DFT results

formula & case & functional & remark & log10 θ$_{mol}$,eq (fractional, non-reactive) at 250 °C \\
\hline
amorphous HfO$_{2}$ with 6.7 OH/nm² & (cyclopentadienyl)tris(dimethylamido)zirconium adsorbed on a full inhibitor layer of butanethiol (bound by BuSH + OH* → C4H9S* + H2O; 3.3 per nm²), 1.19 nm² supercell, gas pressure 10 Pa & transition-state theory on HSE06-D3(BJ)//r2SCAN+rVV10 & not checked against measurements; one patch of a glass that a learned potential made; with estimated vibrations & -8.0 \\